According to PET-OMat-S (machine-learned potential), Va_Zr^0 (site 1 of 3) in Zr5Ru (P4/mmm, #123) (24-atom supercell, Zr-rich conditions) has a formation energy of 1.88 eV. At the DFT-r2SCAN level, CoPTe (Pbca, #61) shows a bulk modulus of 120 GPa. At the HSE03 level, UWB4 (Cmmm, #65) (remark: doubtful) shows a largest spin moment on one atom of 1.544 μB. At the r2SCAN+rVV10 level, the (100) surface plane of SrZnOTe (Cmc2_1, #36) (4.2 Å thin film) shows an electron affinity of 2.61 eV.